B$_2$LuO$_6$Sc (R$\bar{3}$) | SCAN+rVV10 | E$_{mix}$ (ref. LuBO$_3$ and ScBO$_3$, both R$\bar{3}$c) -2.010 meV per atom